compound	symmetry	case	theory	remark	result
Lu2TiO5	P21/m	neutral O vacancy (next to 2 Lu and 2 Ti), 32-atom cell	GGA-PBEsol	doubtful: it relaxed to a cell whose proportions differ from the given one's by over 8%	computed widest gap near the Fermi level 2.287 eV; computed gap between filled and empty levels 0.691 eV
O6PtSr2Ti	I4/m, no. 87	gallium dopant on a platinum site (Ga_Pt), 1 out of 4	HSE06 hybrid DFT	-	computed widest gap near the Fermi level 2.477 eV; computed gap between filled and empty levels 0.000 eV; largest spin moment on one atom 0.198 μB
CuLa3Se7Sn	P63, no. 173	-	HSE06 hybrid DFT	-	computed widest gap near the Fermi level 2.201 eV; computed gap between filled and empty levels 2.201 eV
SSeZn2	Cm, no. 8	neutral selenium vacancy (V_Se) (site 1 of 4), 32-atom supercell	rev-vdW-DF2	-	computed widest gap near the Fermi level 1.644 eV; computed gap between filled and empty levels 1.644 eV